Simulation summary

the cubic Pb(111)/hexagonal Ru(0001) interface was studied in r²SCAN+rVV10, where its work of separation equals 2.57 J/m², its shortest distance across equals 2.71 Å and its contact potential equals -1.44 eV. the cubic CdTe(100)/cubic PbTe(100) interface was studied in r²SCAN+rVV10, where its work of separation equals 0.561 J/m², its shortest distance across equals 3.14 Å and its interface dipole equals 0.477 eV. the cubic Co₂MnAl(100)/hexagonal WSe₂(0001) interface was studied in r²SCAN+rVV10 (remark: this method failed a lab check: work of separation), where its work of separation equals 1.27 J/m². Within r²SCAN+rVV10, Fm-3m Pt(100) on I4/mmm Ba2ZrS4(001) (remark: this method failed a lab check: work of separation) is found to have a work of separation of 1.82 J/m². Within r²SCAN+rVV10, the cubic Rb₂PbCl₆(111)/hexagonal MoTe₂(0001) interface is found to have a work of separation of 0.288 J/m², a shortest distance across of 3.76 Å and an interface dipole of 0.787 eV. Within r²SCAN+rVV10, the tetragonal ZnF₂(110)/tetragonal ZrSiO₄(100) interface is found to have a work of separation of 0.828 J/m², a shortest distance across of 2.09 Å and an interface dipole of 1.26 eV. Within r²SCAN+rVV10, the monoclinic Ni₃Sn₄(001)/cubic PbTiO₃(100) interface (remark: this method failed a lab check: work of separation) is found to have a work of separation of 1.25 J/m². Within r²SCAN+rVV10, the trigonal PtSe₂(0001)/cubic Cu(111) interface, lattice match 2 is found to have a work of separation of 1.39 J/m², a shortest distance across of 2.33 Å and a contact potential of 0.0843 eV. the cubic Rh(111)/TiSi₂(111) [Fddd] interface was studied in r²SCAN+rVV10, where its work of separation equals 4.49 J/m², its shortest distance across equals 2.20 Å and its contact potential equals 0.606 eV. P63/mmc Ti3Al(10-10) on Pna21 BeSiN2(100) was studied in r²SCAN+rVV10 (remark: this method failed a lab check: work of separation), where its work of separation equals 3.77 J/m². Within r²SCAN+rVV10, the hexagonal Cr₂AlC(0001)/cubic Al(111) interface, lattice match 2 is found to have a work of separation of 4.19 J/m², a shortest distance across of 2.41 Å and a contact potential of 0.608 eV. the cubic Nb(110)/rhombohedral CaCO₃(0001) interface was studied in r²SCAN+rVV10 (remark: this method failed a lab check: work of separation), where its work of separation equals 1.41 J/m².